Computed values

| formula | space group | case | functional | remark | result | experiment |
|---|---|---|---|---|---|---|
| calcium chromium manganese phosphide CaCrMnP2 | I-4m2 | - | DFT-r2SCAN | doubtful: it relaxed to a cell whose proportions differ from the given one's by over 8% | elastic constant C13 37.59 GPa; elastic constant C33 62.59 GPa; elastic constant C44 35.54 GPa; largest spin moment on one atom 2.641 μB; Poisson's ratio (Hill average) 0.225; longitudinal speed of sound in a polycrystal 5.515 km/s | - |
| yttrium palladium telluride Y2PdTe | R-3m | - | DFT-PBEsol | without LO-TO splitting | highest zone-center phonon frequency 161 cm⁻¹ | - |
| Y2GeC | R-3m | - | DFT-HSE06 | - | formation energy -0.59 eV per atom | - |
| magnesium orthosilicate (Mg2SiO4) | P-3m1 | +3% biaxial strain parallel to (0001), zero out-of-plane strain | DFT-r2SCAN | - | energy relative to the unstrained cell 14.50 meV/atom; mean in-plane stress, positive in tension 6.919 GPa | - |
| La-Au-Ga compound LaAu2Ga2 | I4/mmm | - | DFT-HSE06 | - | formation energy -0.72 eV per atom | - |
| AgSn2 | Fm-3m | +1.6% biaxial strain in the (111) plane | DFT-r2SCAN | - | lattice constant a 6.733 Å; density 7.527 g/cm³; mean distance to the nearest neighbour 2.883 Å; shortest distance from Sn to its first shell of neighbours 2.883 Å; longest distance from Sn to its first shell of neighbours 2.927 Å; strain normal to the (111) plane -3.420 % | - |
| rhombohedral barium titanate | R3m | - | r2SCANh | - | calculated band gap 3.72 eV | BaTiO3 (tetragonal, P4mm): band gap 3.2 eV |
| cadmium metastannate (CdSnO3) | R3c | - | DFT-PBEsol | without LO-TO splitting | highest zone-center phonon frequency 676 cm⁻¹ | - |
| sodium indium selenide NaInSe2 | I-42d | in the NaGaSe2 lattice | DD-r2SCANH | - | calculated band gap 3.22 eV | - |
| rubidium scandium bromide RbSc2Br7 | Cmmm | - | DFT-PBEsol | - | lowest optical phonon at the zone centre (negative if imaginary) 31.38 cm⁻¹; mean electronic relative permittivity 4.543; long-wavelength refractive index (mean over directions) 2.131 | - |
| Zn4MgSe2Te3 | R3m | ε_[1-100] = -2%, uniaxial | DFT-r2SCAN | without LO-TO splitting | highest zone-center phonon frequency 307 cm⁻¹ | - |
| PdTe2 | P-3m1 | - | LDA+SOC | - | density of states within about 0.2 eV of the Fermi level 0.515 states/eV per atom; mean Fermi velocity 5.855 10⁵ m/s | - |
| hafnium gallium antimonide Hf2GaSb3 | P-4m2 | - | DFT (LDA) | - | volume 21.2 Å³ per atom | - |
| Ca-Ag-Sn compound Ca2Ag3Sn | R-3m | - | DFT-PBEsol | - | formation energy -0.39 eV per atom | - |
| MgCaLi2Br4Cl2 | P1 | ε_[010] = +1%, uniaxial | DFT-r2SCAN | - | static dielectric constant 8.7 | - |
| NaBVO4 | I-4 | - | DFT-HSE06 | - | volume 12.2 Å³ per atom | - |